hexagonal CsNdTe₂ [P6₃/mmc, #194] / vdW-DF-cx / ΔH_f: -1.43 eV/atom
monoclinic Y₆Ge₄SiTe [P2₁/m, #11] / r2SCAN / ΔH_f: -1.08 eV/atom
tetragonal Rb₂MgSnO₄ [I-4, #82] / HSE06 / ΔH_f: -1.84 eV/atom
hexagonal Tl₂Te [P6₃/mmc, #194] / r2SCAN / ΔH_f: -0.34 eV/atom; vs lab value: Tl2Te (C2/c): formation enthalpy -80.3 kJ/mol (298 K)